Computed values

Q: What does r2SCAN+rVV10 give for P4/mmm CoPt(100) on Pbca ZnSb(100)?
A: The shortest film–substrate distance is 2.49 Å and the interface dipole potential is 0.08 eV.

Q: What does r2SCAN+rVV10 give for orthorhombic AlTaO4 (010) covered by hexagonal Pr (0001)?
A: The shortest film–substrate distance is 2.40 Å and the interface dipole potential is 0.03 eV.